First-principles data

monoclinic ordered TiSi0.5Ge0.5 (No. 12) / DFT-LDA (remark: without LO-TO splitting) / highest zone-center phonon frequency: 382 cm⁻¹